When wurtzite AlN with 8.33% Sr and 8.33% Zr on the cation sublattice (no applied stress, one SQS realization with cell contents Al40Sr4Zr4N48, uniformly poled (one domain)) is calculated with LDA (remark: not checked against measurements), the C11 is 307 GPa, the C12 is 137 GPa, the C13 is 117 GPa, the C33 is 283 GPa and the C44 is 89 GPa.

We ran r2SCAN on wurtzite AlN with Sc on 50% of the cation sites (stress-free, one quasi-random Al24Sc24N48 cell, single domain) and found that its C11 is 285 GPa, its C12 is 159 GPa, its C13 is 138 GPa, its C33 is 130 GPa and its C44 is 113 GPa.

We ran r²SCAN+rVV10 on o-Hf0.5Zr0.5O2 (Pca2₁, polar) (biaxially strained (+1%) (111) film, one Hf16Zr16O64 special quasi-random supercell, monodomain state, direction 1 the long axis and direction 3 the polar axis, with P measured from fluorite) (remark: not checked against measurements) and found that its C11 is 363 GPa, its C22 is 396 GPa, its C33 is 387 GPa, its C23 is 125 GPa, its C13 is 102 GPa and its C12 is 135 GPa.

When Sc-substituted wurtzite GaN (33.3% cation-site substitution) ((0001) film, -3% biaxial strain, one Ga32Sc16N48 SQS, single-domain) is calculated with LDA (remark: not checked against measurements), the C11 is 311 GPa, the C12 is 168 GPa, the C13 is 142 GPa, the C33 is 313 GPa and the C44 is 58 GPa.

We ran LDA on polar orthorhombic (Pca21) Hf0.5Zr0.5O2 with Sr on 3.12% of the cation sites and compensating vacancies on 1.56% of the O sites (cell and ions relaxed to zero stress, single Zr16Hf15SrO63 SQS cell, single-domain state, 1 along the long axis, 3 along P measured from the fluorite phase) (remark: not checked against measurements) and found that its C11 is 395 GPa, its C22 is 380 GPa, its C33 is 372 GPa, its C23 is 129 GPa, its C13 is 130 GPa and its C12 is 161 GPa.

When polar orthorhombic (Pca21) HfO2 with Mn on 3.12% of the cation sites and compensating vacancies on 1.56% of the O sites (cell and ions relaxed to zero stress, single Hf31MnO63 SQS cell, single-domain state, 1 along the long axis, 3 along P measured from the fluorite phase) is calculated with PBEsol (remark: not checked against measurements), the C11 is 374 GPa, the C22 is 380 GPa, the C33 is 380 GPa, the C23 is 127 GPa, the C13 is 116 GPa and the C12 is 145 GPa.

We ran r²SCAN+rVV10 on charge-compensated Gd/Ti co-doped polar orthorhombic Hf0.5Zr0.5O2 (Pca2_1) with Gd on 12.5% and Ti on 6.25% of cation sites and vacancies on 3.12% of O sites (cell and ions relaxed to zero stress, single Hf13Zr13Gd4Ti2O62 SQS cell, single-domain state, 1 along the long axis, 3 along P measured from the fluorite phase) (remark: not checked against measurements; the polar phase is strongly distorted) and found that its C11 is 349 GPa, its C22 is 386 GPa, its C33 is 382 GPa, its C23 is 130 GPa, its C13 is 112 GPa and its C12 is 143 GPa.

We ran LDA on Pca21-phase HfO2 with aluminum on 6.25% of its cation sites, 1.56% of its O sites vacant to compensate and a further 3.12% vacant without compensation (cell and ions relaxed to zero stress, single Hf30Al2O61 SQS cell, single-domain state, 1 along the long axis, 3 along P measured from the fluorite phase) (remark: not checked against measurements) and found that its C11 is 394 GPa, its C22 is 392 GPa, its C33 is 388 GPa, its C23 is 140 GPa, its C13 is 132 GPa and its C12 is 162 GPa.

When polar orthorhombic (Pca21) HfO2 with Cr on 6.25% of the cation sites and compensating vacancies on 1.56% of the O sites (cell and ions relaxed to zero stress, single Hf30Cr2O63 SQS cell, single-domain state, 1 along the long axis, 3 along P measured from the fluorite phase) is calculated with HSE06 (remark: not checked against measurements), the C11 is 338 GPa, the C22 is 404 GPa, the C33 is 386 GPa, the C23 is 128 GPa, the C13 is 93 GPa and the C12 is 133 GPa.

We ran HSE06 on polar orthorhombic (Pca21) Hf0.5Zr0.5O2 with Mn on 6.25% of the cation sites and compensating vacancies on 3.12% of the O sites (stress-free, one quasi-random Hf15Zr15Mn2O62 cell, single domain, axis 1 the long one and 3 along the polarization as counted from fluorite) (remark: not checked against measurements) and found that its C11 is 334 GPa, its C22 is 379 GPa, its C33 is 387 GPa, its C23 is 127 GPa, its C13 is 102 GPa and its C12 is 128 GPa.

We ran r2SCAN on polar orthorhombic (Pca21) ZrO2 with N on 1.56% of the anion sites and F on 1.56% of the anion sites (stress-free, Zr32O62NF cell, single domain, axis 1 the long one and 3 along the polarization as counted from fluorite) (remark: not checked against measurements) and found that its C11 is 357 GPa, its C22 is 387 GPa, its C33 is 384 GPa, its C23 is 128 GPa, its C13 is 104 GPa and its C12 is 137 GPa.

When wurtzite GaN with 16.7% Zn and 16.7% Zr on the cation sublattice ((0001) film, +2% biaxial strain, one Ga32Zn8Zr8N48 SQS, single-domain) is calculated with PBEsol (remark: not checked against measurements), the C11 is 259 GPa, the C12 is 112 GPa, the C13 is 102 GPa, the C33 is 219 GPa and the C44 is 77 GPa.